Simulation summary

## Cl on O's site in amorphous Ga2O3, at an O site originally bonded to Ga at 1.86 Å, Ga at 1.86 Å, Ga at 1.91 Å
DFT-HSE06 results
remark: a learned potential made the glass; not checked against measurements; one site in one model
reaction energy ΔE for V_O (charge 0) + ½Cl₂ → filled site (charge +1) with EF at the conduction band minimum (negative if favourable): -0.48 eV
reaction energy ΔE for V_O (charge +2) + ½Cl₂ → filled site (charge +1) with EF at the conduction band minimum (negative if favourable): -3.32 eV

## beta-silicon nitride in P6₃/m, pair made of substitutional C on the N site and substitutional P on the Si site (C_N–P_Si), in its lowest form at each charge
DFT-r2SCAN results
remark: the pair may not be bound; not checked against measurements
min eig(Pij), elastic dipole tensor, q = -2, EF − E_VBM = 0 (positive for expansion): 4.5 eV
elastic dipole P_mid (intermediate eigenvalue, positive for outward expansion of the crystal), charge -2, EF = VBM: 5.3 eV
highest principal component of the elastic dipole tensor, P_max (charge state -2, Fermi level at the valence band maximum, positive for expansion of the host): 18.5 eV

## electron-induced loss of a singly charged chlorine cation from gas-phase WCl₂ leaving neutral WCl and 2 free electrons
B2GP-PLYP-D3(BJ)//ωB97X-D3(BJ) results
remark: not checked against measurements; a ground state's spin is unsure
thermodynamic energy threshold E_thr at 0 K: 17.48 eV

## ligand-exchange pathway from TiBr₄ + Si₂H₆ to TiHBr₃ + SiH₃SiH₂Br in the gas phase
CCSD(T)//ωB97X-D3(BJ) results
remark: not checked against measurements; its basis overbinds saddles with such heavy atoms, so the barrier is probably too low
enthalpy of activation at 298 K (singlet pathway, from separated reactants): 114.9 kJ mol⁻¹

## hydrolysis of the Ge–Si bond in the SiGe cluster model Ge(OH)₂F-SiH₃ by H2O in aqueous solution, 3 further explicit waters, in pure water, associative path
PBE0-D3(BJ)/SMD//B3LYP-D4 results
remark: this method missed its lab check
Gibbs free energy of association of the separated reactants into the reactant complex at 25 °C: 11.2 kJ mol⁻¹
Gibbs activation energy ΔG‡ of TS1 measured from the separate reactants (2 H transfers with formation of the Ge-O bond, 25 °C): 51.3 kJ mol⁻¹
Gibbs energy change from the separated reactants to the first intermediate (adduct) at 25 °C: 49.3 kJ mol⁻¹
Gibbs free energy change at 25 °C from the separated reactants to the second intermediate, with the bond broken and a new group bonded to the central atom: 167.0 kJ mol⁻¹
Gibbs free energy of TS3 (2 H transfers) relative to the separated reactants at 25 °C: 173.5 kJ mol⁻¹
ΔG(separated reactants → product complex) at 25 °C: 16.8 kJ mol⁻¹

## clean molybdenum (110) surface, reaction Mo(CO)6 → Mo(CO)5* + CO* at a full inhibitor layer of pyrrole (bound by pyrrole → C4H4N* + ½ H2; 4.6 per nm²), 1.54 nm² cell
rev-vdW-DF2//r2SCAN+rVV10 results
remark: not checked against measurements; a structure isn't fully relaxed; from a constrained structure, not a true saddle
transition-state energy relative to the separated reactants: 3.38 eV
ΔE‡ (from the adsorbed state): 3.86 eV
transition-state energy difference between the inhibited and uninhibited surfaces (inhibited − uninhibited, each at its best site): 8.00 eV

## 4H-SiC in P6<sub>3</sub>mc, erbium substitutional on carbon, 4H polytype, Er displaced from the quasi-cubic C site into a vacancy-interstitial-like configuration, q = +3
PBEsol (partly with r2SCAN force constants) + T-matrix results
remark: not checked against measurements; the defect's scattering is probably a little low; a weak resonance can come from the cell's size; from a small supercell, whose images affect the defect strongly; sensitive to a small gap between the defect's levels
frequency of resonant phonon scattering: 2.5 THz

## Ti-doped ZnO (P63mc, 2.78% of Zn sites substituted, 1.2×10²¹ cm⁻³), periodic array of neutral dopants, at the undoped r2SCAN lattice, no spin-orbit coupling
HSE06 on r2SCAN geometries results
remark: not checked against measurements
mean energy of the second-lowest majority-spin Ti d level in the conduction band (above the valence band edge): 5.24 eV
bottom of the second-lowest majority-spin Ti d level in the conduction band (above the valence band edge): 4.92 eV
top of the second-lowest majority-spin Ti d level in the conduction band (above the valence band edge): 5.45 eV
filling of the second-lowest majority-spin Ti d level in the conduction band: 0.0 %
share on Ti of the second-lowest majority-spin Ti d level in the conduction band: 54 %

## aqueous-phase Si–N bond scission via acidic hydrolysis with H₃O⁺ at the Si(NH₂)₂-NH site of a Si(NH₂)₂NH(SiH₂NH) ring cluster representing silicon nitride, 3 further explicit waters, etchant at 1 mol/L, associative path
LC-ωPBE-D3(BJ)/SMD//B3LYP-D4 results
remark: this method missed its lab check; the change with temperature is unreliable; probably overstates the barrier, as another protonated group would leave first; ωB97M-V's Si-N barriers are far below those from measured etch rates
log₁₀(k_TST/s⁻¹) per bond (80 °C, [etchant] = 1 M): 10.2
log₁₀(k_TST/s⁻¹) per bond (160 °C, [etchant] = 1 M): 9.3

## gas-phase reaction Sn(tBu)(NMe2)3 → SnH(tBu)(NMe2)2 + MeN=CH2
CCSD(T)//PBE0-D3(BJ) results
remark: not checked against measurements
one-step activation enthalpy at 298 K: 231.2 kJ mol⁻¹

## (001) facet of monoclinic-phase HfO₂, fluorinated to 7.6 bridging F per nm², O atom (bonded to Mo, and to Hf of the surface) of intact adsorbed MoO2Cl2, coverage 0.95 per nm²
r2SCAN ΔSCF on r2SCAN+rVV10 geometries results
remark: its lab check passed, but had no case like this; one of several forms of this termination; the surface is metastable, as it has a lower form; partly dissociated, with a bond stretched by over 18%
O 1s BE (vs. E_vac of the adsorbate-free surface, one-point calibration to experiment): 536.90 eV
O 1s core-level shift with respect to the substrate line: 0.46 eV
O 1s core-level shift excluding final-state screening, relative to the same line of the substrate: 0.71 eV
relaxation contribution to the O 1s chemical shift with respect to the substrate peak: -0.25 eV

## the reaction cyclo[CH(SiH2)CHCHCHCH]* → (Cp)* + SiH2* on Si-terminated hexagonal MoSi2(10-11)
rev-vdW-DF2 results
remark: not checked against measurements
ΔE of reaction with adsorbates at infinite separation: 0.37 eV

## gas-phase oxidative addition WCp2 + CH4 → WH(CH3)Cp2
ωB97M-V//ωB97X-D3(BJ) results
remark: this method missed its lab check on activation energies; DFT didn't confirm the whole path; strong spin-orbit coupling is left out
ΔHTS (298 K, singlet, step 2 of 2, vs. separated reactants): 39.4 kJ mol⁻¹

## [NbO(C₂H₃O₂)(OH)₃(H₂O)]⁻ in aqueous solution, distorted octahedral, singlet, ligand bound by 1 carboxyl O; ligand, in any protonation state: acetate
ωB97M-V/SMD//B3LYP-D4 with no outer waters results
ligand carboxyl O–Nb Wiberg bond order: 0.39
WBI(Nb–O_oxo): 1.76
lowest Wiberg index between niobium and a hydroxo ligand: 0.74
maximum Nb–OH Wiberg bond index: 0.77
Nb–O(water) Wiberg bond order: 0.17

## clean amorphous InGaZnO₄, reacted Ti(NMe2)4 (split into C6H18N3Ti (on O and Zn) and C2H6N (on Ga)), coverage 0.86 per nm²
r2SCAN on r2SCAN+rVV10 geometries results
remark: one small patch, and a learned potential made the glass; other products may be lower
adsorption-induced vacuum level shift ΔE_vac (relative to the surface without adsorbate): -1.99 eV

## C54 titanium disilicide
RPBE//rev-vdW-DF2 results
formation energy: -0.52 eV/atom
experiment: formation enthalpy -42.9 kcal/mol (298 K)

## In₂O₃ in the amorphous phase, In atom (neighbours O at 2.12, 2.16, 2.17, 2.20 and 2.33 Å; H at 1.90 Å; nearest metal In at 3.21 Å; 1.9 Å from the defect) at an O vacancy holding two H (charge 0; as two H on metals; the missing O was bonded to 4 In; nearest metals In at 2.0 Å, In at 2.2 Å, In at 2.3 Å, In at 2.6 Å and In at 3.7 Å)
HSE06 on r2SCAN geometries results
remark: such values missed their lab check, which had only other elements; a learned potential made the glass
¹¹⁵In quadrupolar coupling constant C_Q: 146 MHz
electric-field-gradient (EFG) asymmetry η: 0.08

## clean ruthenium (0001) surface, inhibitor layer of trimethoxy(propyl)silane (bound by Si(nPr)(OMe)3 → SiC6H15O3* + ½ H2), 1.57 nm² cell
rev-vdW-DF2//r2SCAN+rVV10 results
remark: r2SCAN+rVV10 missed its lab check on layers' densities and losses
ΔE per molecule added, θ = 0 → 0.6 nm⁻²: -1.34 eV
ΔE per molecule added, θ = 0.6 → 1.3 nm⁻²: -1.05 eV
ΔE per molecule added, θ = 1.3 → 1.9 nm⁻²: -0.76 eV
ΔE per molecule added, θ = 1.9 → 2.5 nm⁻²: 1.05 eV

## the gas-phase dissociative electron attachment e⁻ + AlH3(thf) → AlH2(thf)⁻ (as loosely held pieces) + H, thf: tetrahydrofuran
B2GP-PLYP-D3(BJ)//ωB97X-D3(BJ) results
remark: not checked against measurements
thermodynamic energy threshold E_thr at 0 K: 3.39 eV

## bare TiN(100) slab, reaction Ru(EtCp)2 → C14H17Ru* + H* (by C-H scission, on the surface's metal atoms; Ru(EtCp)2 = bis(ethylcyclopentadienyl)ruthenium) at a full inhibitor layer of pivalic acid (bound by tBuCOOH → C5H9O2* + ½ H2; 3.9 per nm²), 1.78 nm² cell, gas at 10 Pa
transition-state theory on r2SCAN+rVV10 results
remark: not checked against measurements; from a constrained structure, not a true saddle; its electronic state is in doubt; the reference layer relaxed to a lower form; with estimated vibrations
activation energy of the reaction from the adsorbed state, from the local Arrhenius slope at 250 °C: 2.90 eV
log10 of the prefactor of the reaction from the adsorbed state in s⁻¹ at 250 °C: 13.5
decadic logarithm of the rate coefficient in s⁻¹ for reaction out of the adsorbed state at 250 °C: -14.4

## C in Fd-3m, recoiling C atom, bonded to 4 C, 184-atom cell at 0 K, kicked about 3° off [100], 52° from pointing at a bonded neighbour, on a line that passes 0.2 Å from the C atom 3.5 Å ahead, one trajectory after a recoil of 32.6 eV
r2SCAN molecular dynamics results
distance between the recoiling atom and its original site 23.96 fs into the recoil: 2.38 Å
distance between the recoiling atom and its original site 37.95 fs into the recoil: 2.43 Å
distance between the recoiling atom and its original site 53.38 fs into the recoil: 2.79 Å
distance between the recoiling atom and its original site 80.5 fs into the recoil: 2.96 Å
distance between the recoiling atom and its original site 121.67 fs into the recoil: 3.01 Å

## tetragonal (P42/nmc) ZrO2 with C on 6.25% of the cation sites, stress-free, one quasi-random Zr30C2O64 cell
r2SCAN+rVV10 results
remark: not checked against measurements; the tetragonal cell is distorted, and is tetragonal only on average
Hill bulk modulus, BH: 179 GPa
shear modulus (Voigt–Reuss–Hill average): 59 GPa

## Nb(110) at a terrace loading of 7.3 F/nm², etch step *NbOF + *F → NbOF2(g) (the Nb is an adatom, and takes F from the terrace), 1.23 nm² cell
r2SCAN+rVV10 results
Bader charge of the reacting F atom at the transition state: -0.78 e

## first transition state in the aqueous cleavage of the Si-N bond of Si(NH2)3-NHSiH3 (a cluster model of silicon nitride) by HF2⁻ with NH4⁺, 3 further explicit waters, etchant at 1 mol/L, its parts already together, associative path; at this point: Si-F forms
B3LYP-D4/C-PCM results
internuclear distance of the scissile Si–N bond to the leaving group: 1.710 Å
imaginary frequency (absolute value): 106 cm-1
internuclear distance of the nascent Si–F bond: 2.396 Å
attack angle relative to the bond to the leaving group: 78 °

## fluorine-terminated m-HfO₂(1̄11) with a F surface density of 18.3 nm⁻², reaction Hf(NH3)* + NH3(g) → Hf(NH3)2* at a top Hf atom (originally bonded to already come out onto the surface, 6.3 Å from its site, and has 6 F), in a rebuilt form of the surface, 1.31 nm² cell
ωB97M-V//r2SCAN+rVV10 results
remark: not checked against measurements; the surface has many rebuilt forms, and lower ones may exist; the surface is metastable, as it has a lower form
ΔE of ligand uptake: -1.53 eV

## gaseous AlBr2, name: aluminium dibromide
PBE0-D3(BJ)//ωB97X-D3(BJ) results
remark: not checked against measurements
vertical ionisation energy (VIE): 8.57 eV
E(neutral) − E(anion) with both at the neutral equilibrium geometry: 1.84 eV
adiabatic electron affinity: 2.38 eV
negative-ion vertical detachment energy: 2.88 eV

## elementary step Mo(NH)I₂* → MoI₂* + NH* on the Mo/N termination of β-Mo₂N(001)
rev-vdW-DF2 results
remark: this method missed its lab check; the program warned about an electronic state
activation energy from the adsorbed reactant: 0.74 eV

## a-Al₂O₃/a-InGa₃Zn₂O₈ stack, O atom (bonded to 1 H at 0.96 Å, 1 Ga at 1.85 Å and 1 Zn at 2.16 Å; bonded to the added H; 0.8 Å into the amorphous InGa3Zn2O8 from the interface) at interstitial H (charge +1; 0.7 Å into the amorphous InGa3Zn2O8 from the interface) in a stack
DFT-HSE06 results
remark: one small model of the interface; includes a wider rearrangement of the stack
net charge on O from ground-state IAO population analysis: -0.84 e

## freestanding rutile-type TiO₂ (P42/mnm) nanosheet with (110) faces and a thickness of 6 cation layers, bare
r2SCAN+rVV10 results
remark: this method missed its lab check
percentage change from bulk in the separation of cation layers 1 and 2 (labelled from the surface inwards, mean of upper and lower faces): 0.3 %
percentage change from bulk in the separation of cation layers 2 and 3 (labelled from the surface inwards, mean of upper and lower faces): 2.5 %
percentage change from bulk in the separation of cation layers 3 and 4 (labelled from the surface inwards, mean of upper and lower faces): -0.3 %

## fluorinated α-Al2O3(1-102), with 8.2 terminal F and 8.2 bridging F per nm², band of the Al-F stretch of F bonded to Al (mixed with the motion of the slab's own bonds; the higher in wavenumber of 2 such; one mode per cell), 1.2 nm² cell
DFT-PBEsol results
remark: not checked against measurements
IR intensity per cell with the field normal to the surface: 530 km/mol

## gas-phase reaction TiCl3 → TiCl2 + Cl
rev-vdW-DF2//PBE0-D3(BJ) results
298 K enthalpy of reaction: 467.5 kJ mol⁻¹

## scandium trialuminide (Al₃Sc) in Pm3̄m, V_Al–Cl complex, Cl next to 8 Al and 4 Sc, including the vacancy's formation, Cl taken from HCl with release of H2, removed Al referred to the pure element
r2SCAN+rVV10 on rescaled r2SCAN geometries results
remark: not checked against measurements
heat of solution without zero-point correction: 2.28 eV
ΔE_sol (with r2SCAN ZPE correction): 2.25 eV